First-principles data

Within r2SCAN meta-GGA, MnPt5Ga (space group P4/mmm) is found to have an imaginary part of the interband dielectric function at 3 eV of 17 and an imaginary part of the interband dielectric function at 5 eV of 5.9. Within r2SCAN meta-GGA, AlB6Sc2 (space group Pbam) is found to have an imaginary part of the interband dielectric function at 3 eV of 12 and an imaginary part of the interband dielectric function at 5 eV of 8.2. MgRhSi (space group P4/nmm) was studied in r2SCAN meta-GGA, where its imaginary part of the interband dielectric function at 3 eV equals 8.4 and its imaginary part of the interband dielectric function at 5 eV equals 7.5. Ta3C2 (space group P-3m1) was studied in r2SCAN meta-GGA, where its imaginary part of the interband dielectric function at 3 eV equals 17 and its imaginary part of the interband dielectric function at 5 eV equals 11.